amorphous oxide of Ga and Zn in the atomic ratio 1:1, Zn atom (bonded to 4 O at 1.96 to 2.07 Å), defect-free, quenched sample 4; r2SCAN with semicore states (remark: such values missed their lab check; a learned potential made the glass); ⁶⁷Zn NQCC (C_Q) 22.1 MHz
amorphous oxide of Ga and Zn in the atomic ratio 1:5, Zn atom (bonded to 4 O; 2.62 Å from the defect) at an O vacancy holding one H (charge +1; as H on metal; the missing O was bonded to 1 Ga and 3 Zn; nearest metals Ga at 1.8 Å, Zn at 2.1 Å, Zn at 2.6 Å, Zn at 2.8 Å and Ga at 3.2 Å); HSE06 on r2SCAN geometries (remark: such values missed their lab check; a learned potential made the glass); ⁶⁷Zn NQCC (C_Q) 33.9 MHz
amorphous In-Zn oxide (In:Zn = 1:5), Zn atom (bonded to 4 O; 3.38 Å from the defect) at interstitial H (charge -1; as a hydroxyl; nearest metals Zn at 2.0 Å, Zn at 2.3 Å, Zn at 2.5 Å, Zn at 2.5 Å and Zn at 2.8 Å); LAK on r2SCAN geometries (remark: such values missed their lab check; a learned potential made the glass; it may ionize in a larger cell; metals trap two of the electrons, and in HSE06 such forms are almost never as stable as charge +1); ⁶⁷Zn NQCC (C_Q) 24.7 MHz
amorphous InGaZnO_x (In/Ga/Zn molar ratio 3/1/1), Zn atom (neighbours O at 1.89, 1.95, 2.02 and 2.06 Å; nearest metal In at 3.03 Å; 2.35 Å from the defect) at interstitial H (charge +1; as a hydroxyl; nearest metals Zn at 2.4 Å, Zn at 2.4 Å, In at 2.7 Å, In at 2.9 Å and Ga at 3.0 Å); HSE06 on r2SCAN geometries (remark: such values missed their lab check; a learned potential made the glass); ⁶⁷Zn NQCC (C_Q) 31.5 MHz; electric field gradient asymmetry parameter 0.10
amorphous In-Ga-Zn oxide (In:Ga:Zn = 1:1:4), Zn atom (bonded to 4 O; 3.94 Å from the defect) at an O vacancy holding one H (charge -1; as H on metal; the missing O was bonded to 1 In and 2 Zn; nearest metals Zn at 1.6 Å, Zn at 1.8 Å, In at 1.8 Å, In at 2.8 Å and Zn at 2.8 Å); LAK on r2SCAN geometries (remark: such values missed their lab check; a learned potential made the glass; metals trap two of the electrons, and in HSE06 such forms are almost never as stable as charge +1; the sign means little, as η is near 1); ⁶⁷Zn NQCC (C_Q) -12.2 MHz
amorphous oxide of Ga and Zn in the atomic ratio 1:2, Zn atom (neighbours O at 1.90, 1.95 and 2.02 Å; H at 1.66 Å; nearest metal Zn at 2.81 Å; 1.66 Å from the defect) at an O vacancy holding one H (charge +1; as H on metal; the missing O was bonded to 4 Zn; nearest metals Zn at 1.7 Å, Zn at 2.0 Å, Zn at 2.2 Å, Zn at 2.7 Å and Zn at 3.2 Å); HSE06 on r2SCAN geometries (remark: such values missed their lab check; a learned potential made the glass); ⁶⁷Zn NQCC (C_Q) 19.9 MHz; electric field gradient asymmetry parameter 0.56
amorphous InGaZnO_x (In/Ga/Zn molar ratio 1/3/6), Zn atom (bonded to 5 O; 3.57 Å from the defect) at an O vacancy with one H 3.7 Å away (charge -1; as H on metal; the missing O was bonded to 1 Ga and 3 Zn; the metals nearest to the vacant site are Ga at 1.3 Å, Ga at 1.7 Å, Zn at 2.3 Å, Zn at 3.3 Å and Zn at 3.4 Å); LAK on r2SCAN geometries (remark: such values missed their lab check; a learned potential made the glass; metals trap two of the electrons, and in HSE06 such forms are almost never as stable as charge +1); ⁶⁷Zn NQCC (C_Q) -26.0 MHz
amorphous oxide of In and Zn in the atomic ratio 1:2, Zn atom (bonded to 4 O; to 5 O without the defect; 3.54 Å from the defect) at an O vacancy holding one H (charge +1; as H on metal; the missing O was bonded to 1 In and 3 Zn; nearest metals Zn at 1.9 Å, Zn at 2.0 Å, In at 2.3 Å, Zn at 2.6 Å and Zn at 3.4 Å); r2SCAN (remark: such values missed their lab check; a learned potential made the glass); ⁶⁷Zn NQCC (C_Q) -23.5 MHz; electric field gradient asymmetry parameter 0.61
amorphous InGaZnO_x (In/Ga/Zn molar ratio 10/1/1), Zn atom (bonded to 4 O; 3.75 Å from the defect) at interstitial H (charge -1; as H on metal; nearest metals Zn at 1.8 Å, In at 1.9 Å, In at 2.9 Å, In at 3.3 Å and In at 3.4 Å); r2SCAN (remark: such values missed their lab check; a learned potential made the glass; the structure isn't a minimum in HSE06; usually not the lowest form at this charge); ⁶⁷Zn NQCC (C_Q) -19.7 MHz; electric field gradient asymmetry parameter 0.70
amorphous oxide of In and Zn in the atomic ratio 1:1, Zn atom (with a share of the trapped electrons; neighbours O at 1.98, 1.98 and 2.12 Å; nearest metal Zn at 2.50 Å; 2.16 Å from the defect) at an O vacancy holding one H (charge -1; as H on metal; the missing O was bonded to 1 In and 3 Zn; nearest metals Zn at 2.2 Å, Zn at 2.2 Å, Zn at 2.2 Å, In at 2.3 Å and Zn at 2.7 Å); HSE06 on r2SCAN geometries (remark: such values missed their lab check; a learned potential made the glass; it may ionize in a larger cell; metals trap two of the electrons, and in HSE06 such forms are almost never as stable as charge +1); ⁶⁷Zn NQCC (C_Q) 20.5 MHz; electric field gradient asymmetry parameter 0.29
amorphous InGaZnO_x (In/Ga/Zn molar ratio 5/1/3), Zn atom (bonded to 4 O; 3.91 Å from the defect) at an O vacancy (charge +2; the missing O was bonded to 3 In and 1 Zn; nearest metals Zn at 2.1 Å, In at 2.5 Å, In at 2.6 Å, In at 2.8 Å and Zn at 3.1 Å); HSE06 on r2SCAN geometries (remark: such values missed their lab check; a learned potential made the glass; includes a lasting rearrangement of the glass); ⁶⁷Zn NQCC (C_Q) -22.9 MHz
amorphous oxide of In and Zn in the atomic ratio 1:3, Zn atom (neighbours O at 1.86, 1.87 and 1.94 Å; nearest metal Zn at 3.03 Å; 2.13 Å from the defect) at an O vacancy (charge +2; the missing O was bonded to 1 In and 3 Zn; nearest metals Zn at 2.1 Å, Zn at 2.1 Å, In at 2.5 Å, Zn at 2.8 Å and In at 3.3 Å); HSE06 on r2SCAN geometries (remark: such values missed their lab check; a learned potential made the glass); ⁶⁷Zn NQCC (C_Q) 53.8 MHz; electric field gradient asymmetry parameter 0.47